At the r2SCAN+rVV10 level, wurtzite AlN with Y on 33.3% of the cation sites ((0001) film at +2% biaxial strain, one quasi-random Al32Y16N48 cell) shows an effective coordination number of Al of 3.9, an average bond length of Al of 1.936 Å, an effective coordination number of Y of 4.2, an average bond length of Y of 2.250 Å, an effective coordination number of N of 3.4 and an average bond length of N of 1.985 Å.

According to HSE06, the C_Si-Cr_i associate in diamond cubic Si (space group Fd-3m, no. 227) (charge 0, spin 2, about Cs symmetry, nucleus: Si with 4 Si at 2.35 to 2.38 Å, 5.02 Å from the atom with the most spin, mean of 2 alike) (remark: the isotropic part lacks core polarization) has an eigenvalue of A(²⁹Si) closest to zero of -4.91 MHz, a ²⁹Si A-tensor principal component of second-largest magnitude of -5.00 MHz and a ²⁹Si principal hyperfine coupling constant of largest magnitude of -6.13 MHz.

According to optB88-vdW//rev-vdW-DF2, the reaction Pt(CH3)3(Cp)* + H* → Pt(CH3)3* + CpH* on Si-terminated PtSi(011) (axes b < a < c) (remark: this method puts whole depositions too far uphill) has a reaction energy relative to isolated adsorbed species, without coadsorbate interactions of -2.24 eV.

According to ωB97M-V//ωB97X-D3(BJ), the gas-phase ion-pair formation e⁻ + IrH(chd) → Ir(chd)⁺ + H⁻ + e⁻ (chd: 1,3-cyclohexadiene) (remark: not checked against measurements) has a thermodynamic threshold (T = 0 K) of 9.02 eV.